Calculated properties

intermediate of the gas-phase ligand exchange Ir(acac)(cod) + AlCl3 → Ir(cod)Cl + Al(acac)Cl2, singlet, with both the old and the new bonds; acac: acetylacetonate, cod: 1,5-cyclooctadiene by ωB97X-D3(BJ) => relative entropy at 298 K and 1 bar (vs. separated reactants) -180.1 J/(mol K), Σq_Hirshfeld (atoms of reactant 1) 0.30 e
reactant complex of the gas-phase ligand exchange Mo((CH3)3CN)2(N(CH3)2)2 + Al(CH3)3 → Mo((CH3)3CN)2(N(CH3)2)(CH3) + Al(N(CH3)2)(CH3)2, spin-zero state by ωB97X-D3(BJ) => relative entropy at 298 K and 1 bar (vs. separated reactants) -227.2 J/(mol K), Σq_Hirshfeld (atoms of reactant 1) 0.37 e
intermediate of the gas-phase ligand exchange NbH3Cp2 + AlCl3 → NbH3CpCl + AlCpCl2, on the singlet surface, new bonds made with the old ones still present by ωB97X-D3(BJ) => relative entropy at 298 K and 1 bar (vs. separated reactants) -167.2 J/(mol K), niobium–chlorine interatomic distance for the additional bond joining the reactants 2.71 Å, Mayer bond order of the additional Nb–Cl bond between the two reactants 0.41, Σq_Hirshfeld (atoms of reactant 1) 0.07 e
post-reaction complex for the gas-phase ligand metathesis Mo(CH3)3F3 + Al(CH3)3 → Mo(CH3)4F2 + Al(CH3)2F, spin-zero state by ωB97X-D3(BJ) => relative entropy at 298 K and 1 bar (vs. separated reactants) -209.1 J/(mol K), fluorine–aluminum interatomic distance for the additional bond joining the reactants 1.80 Å, Mayer bond order of the additional F–Al bond between the two reactants 0.59, Σq_Hirshfeld (atoms of reactant 1) 0.03 e